Calculated properties

ZnRh5Mg4 (110) in P4/mmm, 4.3 Å thick layer by rev-vdW-DF2 -> DOS within ~0.2 eV of EF 1.545 states/eV per atom
Cd2SPo (110) in I-42d, 8.9 Å thick layer by HSEsol -> theoretical min. direct gap 1.783 eV
Au8Sn in I4/mmm by GGA-PBEsol -> formation energy 0.0 eV atom⁻¹
K2AgVS4 in Fddd, (010) surface, 6.4 Å film by GGA-PBEsol -> electron affinity 3.4 eV
Sn2Ti2Sc2O in I4/mmm by MACE-MPA-0 (machine-learned potential) -> isotropic shear modulus μ (Hill approximation) 48.87 GPa, VRH-averaged elastic modulus E 125.0 GPa, second-order elastic constant C11 150.2 GPa, second-order elastic constant C12 72.43 GPa, second-order elastic constant C13 53.99 GPa, second-order elastic constant C33 188.8 GPa
VCuRb2S4 (010) in Fddd, 6.6 Å thick layer by GGA-PBEsol -> E_surf 0.2 J m⁻²
NiCo2Mo in I4/mmm, V_Ni× defect, calculated in a cell of 32 atoms by r²SCAN -> average outward displacement of the defect's nearest neighbors -0.031 Å, largest atomic shift in the host crystal 0.069 Å
AlIn7P8 in Fmm2, P_i× defect, 32-atom supercell, elemental reference states by GGA-PBEsol (remark: doubtful) -> formation enthalpy 3.0 eV
InZr4C2Se in P-6m2, V_Zr× defect (site 1 of 2), calculated in a cell of 32 atoms by GGA-PBEsol -> DOS within ~0.4 eV of EF 0.330 states/eV per atom
YFe2BSi in I4mm, (100) surface, 3.7 Å film by HISS -> theoretical energy gap 0.0 eV
GaZnTiZr in I-4m2, Nb_Zr defect, on 1 of 8 sublattice sites by r²SCAN -> DOS within ~0.4 eV of EF 0.702 states/eV per atom
Mg4CuO5 in I4/mmm by r²SCAN -> lattice parameter along the a axis 2.985 Å, lattice parameter c 20.87 Å